First-principles data

compound, symmetry, system, functional, remark, formation energy per atom [eV/atom]
PtTe, #166, -, DFT (LDA), doubtful: it includes the strain energy of another functional's geometry, -0.32
Si7Ge, #146, -, DFT-r2SCAN, -, 0.19
Bi2SSeTe, #160, "freestanding sheet, 1L", PBE+D3, doubtful: it includes the strain energy of another functional's geometry, -0.30
niobium gallium carbide, #194, -, MACE-MPA-0 (machine-learned potential), -, -0.56
Nb2Ta5C7, #12, -, DFT-PBE, doubtful: it includes the strain energy of another functional's geometry, -0.68
potassium thioantimonate, #217, -, PBE+D4, -, -0.94
3R-indium monoselenide, -, "freestanding sheet, 1L", DFT (LDA), doubtful: it includes the strain energy of another functional's geometry, -0.43
MgCu2O3, Pmmn, -, DFT-PBEsol, -, -1.32